Computed values

Q: What does WC give for CsNa<sub>5</sub>O<sub>12</sub>Rb<sub>6</sub> (Pmm2, no. 25) (remark: doubtful: it includes the strain energy of another functional's geometry)?
A: The energy of mixing ΔE<sub>mix</sub> (reference states: CsRbO<sub>2</sub> and RbNaO<sub>2</sub>, both in space group Pmmn) is 19.51 meV/atom.